First-principles data

Crystal	Symmetry	System	Method	Remark	Result
aluminum nitride (AlN)	P6_3mc, no. 186	periodically ordered alloy containing 1 Sc_Al per 4 Al lattice sites, WZ structure, P3m1 Al3ScN4 cell, charge state q = 0, Sc substituted on whole (0001) planes, tension ∥ [0001], other σ_ij = 0	DFT-r2SCAN	not checked against measurements; earlier instabilities weren't tested	theoretical tensile strength, taken at the first true-stress peak 35.5 GPa; nominal tensile strain at the stress maximum 16.5 %; relative change in ideal tensile strength (ITS) compared with the undoped material -16.8 %
silicon (Si)	Fd-3m, no. 227	periodically ordered alloy containing 1 B_Si per 32 Si lattice sites, cell formula Si31B, SG I-43m, charge 0, tensile axis [111], other σ_ij = 0	HSE06 on r2SCAN geometries	not checked against measurements; a rough estimate, from a coarse k-mesh; earlier instabilities weren't tested	estimated ideal tensile strength σ_ideal at the r2SCAN peak-stress strain 24.4 GPa